C5FeS5 (C2/c, monoclinic) by DFT (LDA) → theoretical energy band gap 1.9 eV
MgBeSi2P4 (I-4, tetragonal) by DFT-r2SCAN → lattice parameter along the a axis 5.365 Å, c lattice constant 10.41 Å, mass per unit volume 2.366 g cm⁻³, average nearest-neighbour interatomic distance 2.268 Å
MgCd4S2Se3 (R3m, rhombohedral) by DFT-PBEsol → electron band mass 0.10 m_0
Ta8Nb2Pd (C2/m, monoclinic) by DFT-PBEsol → volume 17 Å3/atom